cubic YRuIn3 in Pm-3m, cubic, neutral Ru antisite on the In site (14-fold site), 30-atom cell
functional: GGA-PBEsol
average DOS within approximately ±0.4 eV of the Fermi level: 0.628 states/eV per atom

hexagonal Ti3Se4 in P63/m, hexagonal, Rh dopant on a Ti site, 1 in 12
functional: r2SCAN meta-GGA
average DOS within approximately ±0.4 eV of the Fermi level: 0.671 states/eV per atom

ZrCuGe in I4/mmm, Ga substituting for Ge, 10% Ga
functional: HISS
average DOS within approximately ±0.4 eV of the Fermi level: 0.256 states/eV per atom

tetragonal LaIrAl3 in I4mm, tetragonal
functional: r2SCAN meta-GGA
average DOS within approximately ±0.4 eV of the Fermi level: 0.568 states/eV per atom

Ti6Ga2P in P-62m
functional: r2SCAN+SOC
average DOS within approximately ±0.4 eV of the Fermi level: 0.859 states/eV per atom

monoclinic TaMo4Si3 in C2/c, monoclinic, neutral vacant Mo site, 32-atom cell
functional: GGA-PBEsol
average DOS within approximately ±0.4 eV of the Fermi level: 0.626 states/eV per atom

orthorhombic LiIrSn4 in Fmmm, orthorhombic, Cu dopant on a Li site, 1 in 4
functional: r2SCAN meta-GGA
average DOS within approximately ±0.4 eV of the Fermi level: 0.212 states/eV per atom

orthorhombic VCrB2 in Amm2, orthorhombic, Mo dopant on a vanadium site, 1 in 7
functional: GGA-PBEsol
average DOS within approximately ±0.4 eV of the Fermi level: 0.544 states/eV per atom